Relaxed structures from a DFT study of Ti on Hf's site next to a vacancy of O in HfO2 (Pca21); on the O site with 4 Hf at a mean 2.18 Å

They can include metastable forms, forms that only their symmetry keeps from distorting, and reference structures, such as a clean host or a free molecule. Many lattices were held, and may come from another functional. Learned potentials proposed many of the starting structures, and made any amorphous part.

A supercell with the defect (47 Hf, 95 O and 1 Ti atoms, charge +1, net moment 1 μB), relaxed in HSE06:
143
Lattice="-5.2461 -10.0602 5.0588 -5.2461 5.0301 -10.1176 5.2461 -5.0301 -10.1176" pbc="T T T"
Hf -0.182 -1.151 -17.76
O -1.398 0.192 -16.457
O -1.42 -4.882 -16.445
O -0.707 -2.183 -15.948
Hf -2.485 -6.244 -15.183
Hf 0.157 -3.84 -15.157
Hf -2.436 -1.178 -15.19
O -3.841 -5.237 -13.913
O -1.223 -4.877 -13.931
O -3.834 -0.212 -13.923
O -1.211 0.176 -13.926
O -1.895 -7.24 -13.409
O -4.535 -2.868 -13.366
O 0.71 -2.86 -13.359
O -1.897 -2.193 -13.395
O -4.541 -7.886 -13.3
Hf -2.816 -8.903 -12.693
Hf -2.798 -3.865 -12.652
Hf -2.801 1.154 -12.667
Hf -5.434 -6.197 -12.617
Hf -0.173 -6.196 -12.64
Hf 2.465 -3.852 -12.635
Hf -0.178 -1.174 -12.644
O -4.021 -10.259 -11.457
O -1.404 -9.872 -11.387
O -4.03 -5.214 -11.377
O 1.236 -5.211 -11.39
O 3.921 -4.851 -11.42
O -1.403 -4.846 -11.395
O -4.024 -0.157 -11.381
O -1.417 0.189 -11.383
O -3.326 -2.853 -10.851
O -3.378 2.286 -10.932
O -3.325 -7.9 -10.848
O -5.973 -7.186 -10.802
O -0.703 -7.19 -10.839
O 1.935 -2.87 -10.821
O -5.949 -2.161 -10.844
O -0.702 -2.171 -10.836
Hf -2.446 -11.226 -10.123
Hf -5.066 -8.884 -10.135
Hf 0.175 -8.862 -10.099
Hf -2.457 -6.207 -10.112
Hf 2.807 -6.165 -10.125
Hf -5.07 -3.854 -10.111
Hf 0.175 -3.858 -10.108
Hf -2.438 -1.184 -10.105
Hf -5.066 1.186 -10.124
O -3.841 -10.249 -8.878
O -1.214 -9.871 -8.855
O 1.402 -5.217 -8.859
O -1.222 -4.84 -8.858
O 4.006 -4.809 -8.868
O -3.835 -0.174 -8.858
O -6.442 0.212 -8.862
O -3.845 -5.222 -8.845
O -6.458 -4.822 -8.827
O -1.208 0.18 -8.846
O -7.145 -2.128 -8.354
O -4.488 2.21 -8.358
O -1.905 -12.235 -8.312
O -4.542 -7.89 -8.312
O 0.708 -7.883 -8.298
O -7.149 -7.234 -8.317
O -1.916 -7.207 -8.312
O 3.342 -7.198 -8.341
O 0.698 -2.857 -8.3
O -4.536 -2.839 -8.33
O -1.917 -2.167 -8.291
Hf -0.181 -11.218 -7.576
Hf -2.801 -8.885 -7.59
Hf 2.457 -8.876 -7.579
Hf -5.452 -6.225 -7.568
Hf -0.184 -6.201 -7.584
Hf -2.819 -3.856 -7.583
Hf 2.441 -3.849 -7.582
Hf -7.99 -3.726 -7.566
Hf -5.414 -1.155 -7.602
Hf -2.806 1.146 -7.556
Hf -0.172 -1.178 -7.549
O -4.024 -10.263 -6.317
O 1.217 -10.261 -6.323
O -1.409 -9.863 -6.322
O -4.109 -5.193 -6.313
O 1.213 -5.217 -6.333
O -6.867 -4.976 -6.316
O -1.443 -4.856 -6.326
O -4.054 -0.185 -6.321
O -1.419 0.182 -6.326
O -6.04 -2.272 -5.877
O -0.711 -12.201 -5.759
O -3.322 -7.896 -5.78
O 1.919 -7.897 -5.78
O -0.702 -7.198 -5.766
O -8.658 -2.945 -5.79
O 1.911 -2.851 -5.77
O -3.367 -2.847 -5.782
O -0.73 -2.183 -5.767
O -3.327 2.161 -5.768
O -5.922 -7.245 -5.745
Hf 0.172 -8.891 -5.051
Hf 0.168 -3.872 -5.066
Hf -2.477 -1.16 -5.083
Hf -2.446 -11.229 -5.037
Hf -5.046 -8.921 -5.032
Hf -2.45 -6.219 -5.043
Hf -5.086 -3.846 -5.026
Ti 0.03 -13.749 -4.916
Hf -7.615 -6.322 -4.916
O -9.114 -5.202 -3.993
O -1.217 -9.864 -3.78
O -3.829 -5.226 -3.781
O -6.431 -4.879 -3.775
O -1.214 -4.85 -3.797
O -3.839 -0.189 -3.794
O -1.234 0.175 -3.821
O -3.832 -10.257 -3.741
O -4.53 -2.853 -3.266
O 0.694 -2.888 -3.277
O -1.93 -2.183 -3.28
O -1.917 -12.224 -3.236
O -4.522 -7.895 -3.23
O -7.117 -7.231 -3.171
O -1.912 -7.203 -3.235
Hf -0.292 -1.252 -2.578
Hf -2.788 -8.881 -2.489
Hf -5.375 -6.206 -2.485
Hf -0.162 -6.21 -2.528
Hf -2.805 -3.874 -2.521
O -4.015 -5.199 -1.255
O -1.394 -4.821 -1.273
O -1.418 -9.875 -1.234
O -4.043 -10.249 -1.144
O -3.326 -7.874 -0.699
O -5.937 -7.2 -0.693
O -3.32 -2.839 -0.733
O -0.689 -2.147 -0.749
Hf -2.441 -6.171 -0.015
Hf -2.455 -11.24 0.066
Hf -5.079 -8.85 0.058
O -3.822 -5.197 1.263
O -3.848 -10.272 1.564
O -4.515 -7.851 1.798
